{"formula": "ZnSrGe", "sg": "P-6m2", "xc": "r2SCAN+D3(BJ)", "density of states within about 0.4 eV of the Fermi energy [states/eV per atom]": 0.300}
{"formula": "OsHfAs", "sg": "P31m", "xc": "HSE12s", "density of states within about 0.4 eV of the Fermi energy [states/eV per atom]": 0.371}
{"formula": "CoPtO2 delafossite", "case": "silver on the platinum site, 25% Ag doping", "xc": "BEEF-vdW", "density of states within about 0.4 eV of the Fermi energy [states/eV per atom]": 0.329}
{"formula": "InPd6W", "sg": "P4/mmm", "case": "neutral vacant tungsten site, 32-atom simulation cell", "xc": "DFT (PBEsol)", "density of states within about 0.4 eV of the Fermi energy [states/eV per atom]": 0.458}
{"formula": "FeCaSrBaO6", "sg": "F-43m", "xc": "MS-B86bl", "density of states within about 0.4 eV of the Fermi energy [states/eV per atom]": 0.373, "spin polarisation near the Fermi level [%]": -85.69, "maximum site-projected spin moment [Bohr magnetons]": 2.306}
{"formula": "NbZr5Hf2N8", "sg": "P2/m", "case": "neutral antisite niobium on the zirconium sublattice (site 2 of 2), 32-atom simulation cell", "xc": "BEEF-vdW", "density of states within about 0.4 eV of the Fermi energy [states/eV per atom]": 0.339}
{"formula": "Bi2AuPd3Sb6", "sg": "R-3", "case": "neutral antisite gold on the bismuth sublattice, 48-atom simulation cell", "xc": "HSE06 hybrid DFT", "density of states within about 0.4 eV of the Fermi energy [states/eV per atom]": 0.349}
{"formula": "Ni2CuAl4", "sg": "C2/m", "case": "Pd substituting for Ni (site 2 of 2), 12.5% Pd", "xc": "DFT-LDA", "density of states within about 0.4 eV of the Fermi energy [states/eV per atom]": 0.300}
{"formula": "Hf2CuGa", "sg": "Fm-3m", "case": "Co substituting for Cu, 25% Co", "xc": "HSE06 hybrid DFT", "remark": "doubtful: the cells may differ in a second way, such as a distortion that only some of them made, so their differences needn't come from the stated change", "density of states within about 0.4 eV of the Fermi energy [states/eV per atom]": 0.403}
{"formula": "K2NbSnO6", "sg": "Fm-3m", "case": "Ga substituting for Sn, 1 in 4", "xc": "DFT (PBEsol)", "density of states within about 0.4 eV of the Fermi energy [states/eV per atom]": 0.584}
{"formula": "Hf2Fe7", "sg": "C2/m", "case": "neutral O interstitial, 36-atom cell", "xc": "optPBE-vdW", "density of states within about 0.4 eV of the Fermi energy [states/eV per atom]": 0.986, "spin polarisation near the Fermi level [%]": -24.98, "net spin magnetisation per cell [Bohr magnetons]": 54.77, "maximum site-projected spin moment [Bohr magnetons]": 2.272}
{"formula": "CoFe7", "sg": "Pmmm", "case": "neutral vacant iron site (site 4 of 5), 32-atom simulation cell", "xc": "DFT (PBEsol)", "density of states within about 0.4 eV of the Fermi energy [states/eV per atom]": 0.928, "spin polarisation near the Fermi level [%]": 15.92, "net spin magnetisation per cell [Bohr magnetons]": 68.03, "maximum site-projected spin moment [Bohr magnetons]": 2.519}